{"formula": "Mn2Cr3O10", "sg": "P4_2/mnm", "xc": "r2SCAN+U", "density [g/cm³]": 5.03, "states at Fermi level [per eV per atom]": 0.042}